DFT results

Task: estimate the r2SCAN's bands fitted to HSE06's (with spin-orbit coupling) result for Cu2Al2Te3Se (C2).
Answer: band gap used in the calculation (HSE06 with spin-orbit coupling) 1.89 eV

Q: What does r2SCAN's bands fitted to HSE06's (with spin-orbit coupling) give for ZnSrOSe (P63mc)?
A: The band gap used in the calculation (HSE06 with spin-orbit coupling) is 3.14 eV.

Q: What does r2SCAN's bands fitted to HSE06's (with spin-orbit coupling) give for In4Ba5Te4S7 (Imm2)?
A: The band gap used in the calculation (HSE06 with spin-orbit coupling) is 1.95 eV.

Q: What does r2SCAN's bands fitted to HSE06's (with spin-orbit coupling) give for HgAg2SiTe4 (I-4) (temperature: 600, bands: hse06, carriers: holes, doping: 19)?
A: The band gap used in the calculation (HSE06 with spin-orbit coupling) is 0.93 eV.